With r2SCAN+U, we obtain for Cu3NiO5 (P-1) a ρ_calc of 5.91 g/cm³, a decomposition energy ΔEd (compound minus competing phases) of 88 meV per atom and a Fermi-level density of states of 0.22 per eV per atom.

With DFT-r2SCAN, we obtain for ZnV4S8 (F-43m) a ρ_calc of 3.75 g/cm³, a decomposition energy ΔEd (compound minus competing phases) of -22 meV per atom and a cohesion energy of 4.51 eV per atom.

With DFT-r2SCAN, we obtain for Y7B3 (R-3m) a ρ_calc of 4.07 g/cm³, a decomposition energy ΔEd (compound minus competing phases) of 282 meV per atom, a cohesion energy of 4.74 eV per atom and a Fermi-level density of states of 0.54 per eV per atom.

With r2SCAN+U, we obtain for CaMgV2O4 (R-3m) a ρ_calc of 4.49 g/cm³ and a decomposition energy ΔEd (compound minus competing phases) of 53 meV per atom.